With r2SCAN meta-GGA, we obtain for 1/2[1-10](110) slip in columbium carbide (Fm-3m) a modulus of the Burgers vector for this slip of 3.169 Å. With CCSD(T)//ωB97X-D3(BJ), we obtain for the reaction FeCl(CO)(g) + e⁻ → Fe(CO)⁻(g) + Cl(g) (remark: not checked against measurements) a 0 K thermochemical limit for the reaction of 3.73 eV. Calculations on a C atom (in CH3; bonded to 3 H, and to Si of the surface) of reacted AlMe2(OiPr) (split into C4H10AlO (on Co and Si) and CH3 (on Si)) on bare CoSi2(111), ending in a Si-Co-Si trilayer (coverage 0.91 per nm²) with PBEsol ΔSCF on r2SCAN+rVV10 geometries (remark: not checked against measurements; other products may be lower) yield a C 1s binding energy shift relative to C bonded to 3 H and Al in gas-phase dimethylaluminum isopropoxide, after adding the work function of the adsorbate-free surface of -0.92 eV. Calculations on an O atom (bonded to 1 In and 2 Ga at 1.84 to 2.23 Å) in a-InGaZnO4 obtained at a quenching rate of 270 K ps⁻¹ (defect-free, quenched sample 1) with LAK on r2SCAN geometries (remark: such values missed their lab check; a learned potential made the glass) yield a ¹⁷O quadrupole coupling C_Q (eQV_zz/h) of 4.48 MHz. Calculations on the reaction cyclo[CH(SiCl)CHCHCHCH]* → (Cp)* + SiCl* on Si-terminated NiSi2(111) with RPBE//rev-vdW-DF2 (remark: not checked against measurements) yield a Δ_rE for separately adsorbed species of 0.14 eV. With HSE06 ΔSCF, we obtain for a Si atom (bonded to 4 Si at 2.35 to 2.36 Å; 8.1 Å into the Si from the interface) in a stack of pseudomorphic GaP layer on the Si(001) substrate (remark: atoms' shifts narrowly missed their lab check; one small model of the interface; the frozen core made Si's shifts 12% too large in test molecules) a silicon 2p binding energy minus its average over the interior of the Si layer of 0.00 eV. With rev-vdW-DF2, we obtain for the reaction Ti(N(CH3)2)Cl2* → Ti(N(CH3)2)Cl* + Cl* on Al-terminated γ-TiAl(110) a Ti-Cl bond length in the transition state (breaking bond) of 3.29 Å, an imaginary frequency of the transition state (magnitude, rigid slab) of 62 cm⁻¹, a net Bader charge on the adsorbate in the activated complex of -1.32 e and a zero-point energy correction to the forward activation energy of -0.04 eV. Calculations on Se diffusion along the Σ5 (210)[001] symmetric tilt grain boundary in fcc Ag with DFT (PBEsol) (remark: the same calculation in r2SCAN missed its lab check; may depend on the cell's width) yield a segregation energy relative to the most stable site in bulk Ag (negative = favourable) of -0.50 eV. With LAK, we obtain for C15 TaV2 (Fd-3m) (r2SCAN structure) an average carrier speed at the Fermi level of 2.05 ×10⁵ m/s. With HSE06//r2SCAN+rVV10, we obtain for the removal of one surface atom as NiCl2(g) on NiO(100), initially unterminated, after 0.7 O/nm² were exchanged for 2 Cl each (1.38 nm² cell) (remark: not checked against measurements; an upper bound) an E_rem, lowest value among the sites found, any ligands sourced from the surface of 3.92 eV. With r2SCAN-D4//ωB97X-D3(BJ), we obtain for the gas-phase addition reaction of MoO2Br2 with HCl giving MoO(OH)Br2Cl (remark: not checked against measurements) a Δ_rH(298 K) of 0.2 kJ mol⁻¹. With PBE0-D3(BJ)//ωB97X-D3(BJ), we obtain for the gas-phase ion-pair formation e⁻ + YH(NHMe)2 → Y(NHMe)2⁺ + H⁻ + e⁻ (remark: not checked against measurements) a 0 K thermochemical limit for the reaction of 7.57 eV. Calculations on a PKA on the Si sublattice of trisilicon tetranitride (β-Si3N4 structure, bonded to 4 N, 182-atom cell at 0 K, kicked about 3° off [10-10], 51° from pointing at a bonded neighbour, on a line that passes 1.1 Å from the Si atom 2.8 Å ahead) with r2SCAN molecular dynamics yield a peak kinetic energy of the most energetic secondary recoil for a primary recoil of 11.9 eV of 1.1 eV, a peak kinetic energy of the most energetic secondary recoil for a primary recoil of 14.3 eV of 1.7 eV, a peak kinetic energy of the most energetic secondary recoil for a primary recoil of 17.2 eV of 2.6 eV, a peak kinetic energy of the most energetic secondary recoil for a primary recoil of 20.6 eV of 2.5 eV, a peak kinetic energy of the most energetic secondary recoil for a primary recoil of 24.8 eV of 3.4 eV and a peak kinetic energy of the most energetic secondary recoil for a primary recoil of 29.7 eV of 4.3 eV. Calculations on one N atom replacing one O atom in amorphous Ga-Zn oxide (Ga:Zn atomic ratio 1:1) (at an O site originally bonded to Ga at 1.91 Å, Zn at 1.98 Å, Zn at 2.00 Å, Zn at 2.02 Å, Fermi level at the conduction band minimum, against ½N2 and ½O2) with r2SCAN meta-GGA (remark: a learned potential made the glass; not checked against measurements, and a related check on crystals missed; a single hole may be bound too weakly; one site in one model) yield an energy required to form the defect in charge state 0 of 4.70 eV. With RPBE, we obtain for a regular Zr-O bond near the interface of amorphous ZrO2 on amorphous SiO2 (2.1 Å into the amorphous ZrO2 from interface 1, total charge 0, reaction: Zr-O + H2O → Zr-OH + H-O) (remark: one path at one site in one model; the bonds that change differ from those named; an end point may not be fully relaxed; may include a change elsewhere in the stack; not checked against measurements) an initial-state energy relative to the isolated neutral site and gas-phase H2O of 0.26 eV. With ωB97M-V//ωB97X-D3(BJ), we obtain for e + SnH2(NH2)2 → NH2 + SnH2(NH2)+ + 2e (dissociative ionization, gas phase) (remark: not checked against measurements) a 0 K thermochemical limit for the reaction of 10.03 eV. With a collision-limit estimate on CCSD(T)//PBE0-D3(BJ), we obtain for the gas-phase reaction InCl3(OMe2) → InCl3 + Me2O (remark: not checked against measurements) a log10(k∞,max/s⁻¹) at 200 °C of 6.4, a log10(k∞,max/s⁻¹) at 300 °C of 8.3 and a log10(k∞,max/s⁻¹) at 400 °C of 9.7. With rev-vdW-DF2, we obtain for the reaction Mo(OH)* → Mo* + OH* on Si-terminated Mo5Si3(110) (remark: an earlier saddle may be higher) a Mo-O bond length in the transition state (breaking bond) of 2.74 Å, an imaginary frequency of the transition state (magnitude, rigid slab) of 488 cm⁻¹, a net Bader charge on the adsorbate in the activated complex of -0.54 e and a zero-point energy correction to the forward activation energy of -0.01 eV. With HSE06 on r2SCAN+rVV10 geometries, we obtain for tetragonal (P42/nmc) HfO2 with La on 12.5% of the cation sites, Ti on 6.25% of the cation sites and compensating vacancies on 3.12% of the O sites (stress-free, one quasi-random Hf26La4Ti2O62 cell) (remark: not checked against measurements; the polar phase is strongly distorted; the tetragonal cell is distorted, and is tetragonal only on average) an E_HOMO − E_HOMO(polar Pca2_1 phase), anion-aligned of -0.02 eV and a conduction-band offset relative to the polar Pca21 phase (anion-aligned) of 0.21 eV. With DFT (PBEsol), we obtain for B2 ScAl (Pm-3m) (r2SCAN structure) a G/A (ballistic) across (001) of 0.374 ×10¹⁵ S/m², a G/A (ballistic) across (110) of 0.384 ×10¹⁵ S/m² and a G/A (ballistic) across (111) of 0.377 ×10¹⁵ S/m². With r2SCAN+rVV10, we obtain for the reaction [C5H7O2]* + Zr(NMe2)4 → NMe2* + [C5H7O2]Zr(NMe2)3* (Zr(NMe2)4 = tetrakis(dimethylamido)zirconium) at a full inhibitor layer of acetylacetone (enol) (bound by Hacac → C5H7O2* + ½ H2; 3.4 per nm²), less one molecule per cell, on bare TiN(100) slab (1.78 nm² cell) a transition-state Zr–O distance (reacting atoms) of 2.23 Å, a transition-state N–Ti distance (reacting atoms) of 2.01 Å and a transition-state Zr–N distance (reacting atoms) of 2.97 Å. Calculations on an In atom (bonded to 6 O; to 5 O without the defect; 2.72 Å from the defect) at interstitial H (charge +1; as a hydroxyl; nearest metals In at 2.7 Å, In at 2.7 Å, In at 2.8 Å, In at 3.0 Å and In at 3.1 Å) in amorphous In-Ga-Zn oxide (In:Ga:Zn = 4:1:1) with r2SCAN meta-GGA (remark: such values missed their lab check, which had only other elements; a learned potential made the glass; the structure isn't a minimum in HSE06; includes a lasting rearrangement of the glass; the sign means little, as η is near 1) yield a ¹¹⁵In nuclear quadrupole coupling constant (C_Q) of -101 MHz and a quadrupolar asymmetry parameter η_Q of 0.96. Calculations on the reaction CH3N(CH)NH2* → CH3NCH* + NH2* on Rh(111) with RPBE//rev-vdW-DF2 yield a forward barrier E_a,fwd, referenced to the adsorbed reactant of 0.21 eV. Calculations on solid Hf(C8H13O3)2(OiPr)2 (C8H13O3 has SMILES CC([O-])=CC(=O)OC(C)(C)C) (molecular crystal, space group C2/c, 2 formula units per primitive cell) with PBE0-D4//rev-vdW-DF2 (remark: the same calculation in rev-vdW-DF2 missed its lab check on differences between like compounds) yield a static-lattice sublimation energy of 119.3 kJ mol⁻¹, an enthalpy change on sublimation at 298 K of 115.7 kJ mol⁻¹ and a D4 dispersion contribution to the static sublimation energy of 136.2 kJ mol⁻¹.